Crystal, System, Functional, Remark, Result
C11b WSi2 with Mg substituted on Si sites at the (112)[1-10] symmetric tilt grain boundary, "Si substitutional site, 2.8 Å off the boundary plane, 1 solute/0.82 nm²", r²SCAN, not checked against measurements, "bulk-to-segregation-site energy difference for the solute, substitutional in bulk WSi2 as reference (negative = exothermic segregation) -0.30 eV"
Ti substituting for Si at the coincidence interface of tetragonal WSi2(110) with Ti-terminated TiN(111), "one solute atom per 0.71 nm², matched at 4:9 surface cells, rotated by 0.2°, TiN strained by 1.2% and 0.4%", GGA-PBEsol, "not checked against measurements; an idealized interface, with no sites tried inside the TiN", "lowest segregation energy, referenced to a substitutional site in bulk WSi2 (negative values favour segregation) -0.74 eV"